DFT results

Q: What does DFT (r2SCAN) give for Zr2Pd2InBi (I-42d)?
A: The density of states effective mass for electrons is 1.3 m0, the conduction-band effective DOS at 300 K is 3.8e+19 per cm³, the ΔE to next CB is 0.00 eV, the hole eff. mass is 0.92 m0, the hole DOS effective mass is 2.6 m0 and the effective density of states for holes at T = 300 K is 1.1e+20 per cm³.

Q: What does DFT (r2SCAN) give for Sc2FeRu5Si2 (P4/mbm)?
A: The number of electrons in occupied 3p states per Si atom is 2.7 and the silicon 3p band centre (filled states only, Fermi level at zero) is -4.23 eV.

Task: estimate the DFT (r2SCAN) result for PaMnFeP2 (I-4m2).
Answer: enthalpy of formation -0.82 eV/atom

Task: estimate the DFT (r2SCAN) result for Ca5CuAg2 (Pbam).
Answer: Ca–Cu nearest-neighbor distance 2.88 Å and Ca–Ag nearest-neighbor distance 3.16 Å

Q: What does DFT (r2SCAN) give for TaV8W3 (P3m1)?
A: The average partial charge on tantalum by Bader partitioning is 0.54 e, the average partial charge on vanadium by Bader partitioning is 0.20 e and the average partial charge on tungsten by Bader partitioning is -0.70 e.

Task: estimate the r2SCAN+U result for MnMoF6 (P-1).
Answer: Mo–F nearest-neighbor distance 1.95 Å and Mn–F nearest-neighbor distance 2.06 Å

Q: What does r2SCAN+rVV10 give for C14H18Cl2N2O2Ti (Cc)?
A: The number of electrons in occupied 2p states per N atom is 3.6, the centre of gravity of the occupied N 2p states with respect to the top of the valence band is -4.00 eV, the number of electrons in occupied 1s states per H atom is 0.7, the centre of gravity of the occupied H 1s states with respect to the top of the valence band is -5.08 eV, the number of electrons in occupied 3d states per Ti atom is 2.1 and the centre of gravity of the occupied Ti 3d states with respect to the top of the valence band is -2.34 eV.

Task: estimate the r2SCAN+rVV10 result for C14H18MgO6 (P21/c).
Answer: calculated lowest direct bandgap 3.46 eV

Q: What does r2SCAN+rVV10 shifted to the HSE06 gap give for RbKCuCl4 (P21/m)?
A: The long-wavelength index of refraction is 1.73, the ε_inf is 2.98, the refractive index at a wavelength of 589 nm is 1.84, the static electronic birefringence is 0.172, the 589 nm birefringence is 0.303 and the photon energy at which the direct absorption coefficient reaches 1 μm⁻¹ is 2.46 eV.

Task: estimate the DFT (r2SCAN) result for Cu2Ag2Au3 (Cmmm).
Answer: ε′(633 nm) -11 and dielectric loss factor ε″ at 633 nm wavelength 7.4

Q: What does DFT (r2SCAN) give for La10Si17 (Imm2)?
A: The density of states at the Fermi level is 0.33 per eV per atom.

Task: estimate the r2SCAN+rVV10 result for SrPdPtBi2 (P21/m).
Answer: imaginary part of the interband dielectric function at 3 eV 11 and imaginary part of the interband dielectric function at 5 eV 7.6